First-principles data

formula, case, method, quadrupole coupling eQVzz/h of ⁷³Ge [MHz], net spin on the atom (in its Voronoi cell) [electrons]
quartz-type GeO2, "(V_O + V_O) complex, charge -1, spin 1/2, about C2 symmetry, nucleus: Ge with 2 O at 1.83 Å, with the most spin", DD-PBE0 on HSE06 geometries, 40.5, 0.244